HISS predicts that an yttrium indium oxide(001) slab (Pnma) (8.2 Å thick) has an E_vac − E_CBM of 3.16 eV. PBEsol predicts that an americium(III) chloride(0001) slab (P63/m) (4.1 Å thick) (remark: doubtful) has a mean density of states in a window of roughly ±0.2 eV centred on EF of 1.236 states/eV per atom and a spin polarization P close to the Fermi level of 100 %. DD-r2SCANH gives Ba4Bi2S (I4/mmm) a calculated Eg of 1.32 eV. r2SCAN predicts that Zr4Ir4Fe3Co (P2/m) has a mean density of states in a window of roughly ±0.4 eV centred on EF of 0.768 states/eV per atom, a spin polarization P close to the Fermi level of -21.91 %, a max. atomic spin moment ms of 2.817 Bohr magnetons and a mixing energy relative to ZrIrCo and ZrIrFe in the Imma structure of -19.76 meV/atom. r2SCAN predicts that Sr2Zn3Al (P-6m2) has a mean atomic volume of 25.5 Å^3/atom. r2SCAN predicts that a (001)-oriented film of Sc3Zr2Co2 (approximately 15 Å thick, indexed in the ordered unit cell, with Y on the outermost Sc sites) has an E_vac − EF of 2.67 eV. r2SCAN+rVV10+SOC gives a Hf4ZrC2N3(100) slab (C2/m) (9.3 Å thick) a mean density of states in a window of roughly ±0.2 eV centred on EF of 0.315 states/eV per atom. r2SCAN gives Hg3Zn5FeSe9 (P31m) (intermediate pair) an a of 7.102 Å, a c-axis lattice parameter of 20.53 Å and a closest separation of the Fe atom pair of 6.490 Å. LDA gives an YSc2N(11-20) slab (R-3m) (9.7 Å thick) an E_vac − EF of 2.43 eV. r2SCAN gives F_O in BaAuO2 (P63/mmc) (1 out of 16) a mean density of states in a window of roughly ±0.4 eV centred on EF of 1.055 states/eV per atom. PBEsol predicts that a (101)-oriented film of Ir3Si (thickness of about 11 Å, with substitution of the outermost Ir by Ru) has an E_vac − EF of 5.00 eV. HSE06 predicts that a Rh4NiIn5(101) slab (P4/mmm) (9.2 Å thick) has an E_vac − EF of 3.79 eV. PET-OMat-S (machine-learned potential) gives Vac_Te× (site 2 of 5) in ordered PdTe1.25S0.75 (P3m1) (36-site supercell, all Δμ = 0 relative to the elemental phases) (remark: doubtful: it includes the strain energy of another functional's geometry) a defect formation enthalpy ΔHf of 0.73 eV. r2SCAN+SOC gives Al_In in Ti2InN (R-3m) (1 out of 7) a mean density of states in a window of roughly ±0.4 eV centred on EF of 0.531 states/eV per atom. optB88-vdW gives Vac_Ba× (next to 6 Se) in Ba3Se2Po (P-3m1) (24-site supercell, all Δμ = 0 relative to the elemental phases) (remark: doubtful: it includes the strain energy of another functional's geometry) a defect formation enthalpy ΔHf of 6.17 eV. PET-OMat-S (machine-learned potential) gives TiCoAl (P-62m) a stiffness matrix element C44 of 93.25 GPa, a VRH Poisson's ratio of 0.320, a polycrystalline longitudinal elastic wave velocity vl of 6.435 km/s, an aggregate shear-wave velocity VS of 3.312 km/s and a θD from elastic constants of 460.5 K.